Calculated properties

[HSE06] diamond cubic Si, sulfur substitutional, charge +1, spin 1/2, about C3v symmetry, nucleus: S with 4 Si at 2.42 to 2.46 Å, part of the defect, 2.45 Å from the atom with the most spin (remark: the isotropic part lacks core polarization): smallest-magnitude principal value of the ³³S hyperfine tensor = 326 MHz, intermediate-magnitude principal value of the ³³S hyperfine tensor = 326 MHz, ³³S A-tensor eigenvalue with the largest absolute value = 327 MHz
[LAK on r²SCAN geometries] amorphous In2O3, In atom (bonded to 6 O; 3.33 Å from the defect) at interstitial H (charge +1; as a hydroxyl; nearest metals In at 2.4 Å, In at 2.4 Å, In at 2.8 Å, In at 2.9 Å and In at 3.3 Å) (remark: such values missed their lab check, which had only other elements; a learned potential made the glass): C_Q (e²qQ/h) of ¹¹⁵In = 181 MHz
[HSE06] V_O near the a-Al2O3/β-Ga2O3(-201) interface, 3.4 Å into the amorphous Al2O3 from interface 2, at a site bonded to 3 Al, Fermi level at the VBM of β-Ga2O3, against O2 molecules (remark: one site in one model; a nearby site is lower; a lower state of another sort isn't counted; a lower structure may be missing; not checked against measurements): defect formation energy in charge state +2 = -1.79 eV
[HSE06 on r²SCAN geometries] amorphous phase of InGaZnO4 (3 K/ps quench), In atom (bonded to 5 O; 3.41 Å from the defect) at an O vacancy holding two H (charge 0; as two H on metals; the missing O was bonded to 3 Ga; nearest metals Ga at 1.6 Å, Ga at 2.1 Å, Ga at 2.8 Å, Ga at 2.9 Å and Zn at 3.3 Å) (remark: such values missed their lab check, which had only other elements; a learned potential made the glass; includes a lasting rearrangement of the glass): C_Q (e²qQ/h) of ¹¹⁵In = -253 MHz
[r²SCAN+rVV10] capacitor at V = 0 (film: wurtzite GaN (0001), both electrodes: TaN (111) with Ta termination), 8 cation planes thick, rock-salt TaN strained to fit the film, single domain, at the interface that the polarization points away from (remark: not checked against measurements; an interface reacted): interfacial N–Ta contact density (N in the film, Ta in the electrode) = 11.4 per nm², minimum N(film)–Ta(electrode) interatomic distance d_min = 2.09 Å, mean separation of film N and electrode Ta atoms in contact across the interface = 2.09 Å, interfacial Ga–Ta contact density (Ga in the film, Ta in the electrode) = 34.2 per nm², minimum Ga(film)–Ta(electrode) interatomic distance d_min = 3.27 Å, mean separation of film Ga and electrode Ta atoms in contact across the interface = 3.27 Å
[ωB97M-V//ωB97X-D3(BJ)] the gas-phase dissociation TiCpH3⁺ (rearranged) → TiH3⁺ (rearranged) + Cp (remark: not checked against measurements; unsure, as CCSD(T) disagrees): E_diss at 0 K = 4.18 eV
[r²SCAN+rVV10] t-phase Hf0.5Zr0.5O2 (space group P42/nmc) with 3.12 cation% Gd and 3.12 cation% Ta, cell and ions relaxed to zero stress, single Hf15Zr15GdTaO64 SQS cell (remark: not checked against measurements; the cell is held, and may deform if free): average high-frequency dielectric constant ε∞ = 4.93
[optB88-vdW//rev-vdW-DF2] Cl atom transfer from adsorbed SiHCl3 to the Si-terminated C54-TiSi2(111) surface, leaving SiHCl2* (remark: not checked against measurements; an adsorbed state has a lower form, perhaps behind a barrier; a pose with a barely broken bond is lower): reaction energy with each species adsorbed separately = -0.42 eV